{"formula": "4H-carborundum", "sg": "P63mc, #186", "case": "B(Si), on the hexagonal site of Si, net spin 1 μB at charge 0 and 0 μB at charge -1", "xc": "HSE06", "remark": "such values missed their lab check", "emission width at 0 K (electron capture at charge 0) [eV]": 0.54}
{"formula": "baddeleyite-type hafnium dioxide", "case": "Bi(Hf), net spin 1 μB at charge 0 and 0 μB at charge -1", "xc": "r²SCAN", "remark": "one charge is never the lowest (negative U); such values missed their lab check", "emission width at 0 K (electron capture at charge 0) [eV]": 0.55}
{"formula": "elemental silicon (Si)", "case": "(H(i) + C(Si)) complex, net spin 1 μB at charge 0 and 0 μB at charge -1", "xc": "r²SCAN", "remark": "one charge would lose its carrier to a band; such values missed their lab check", "emission width at 0 K (hole capture at charge -1) [eV]": 0.11}
{"formula": "β-Si3N4", "sg": "P63/m", "case": "Rh on Si's site, net spin 0 μB at charge -3 and 1 μB at charge -4", "xc": "r²SCAN", "remark": "one charge is never the lowest (negative U); the spin is unsure; an unsure charge correction; such values missed their lab check", "emission width at 0 K (hole capture at charge -4) [eV]": 0.50}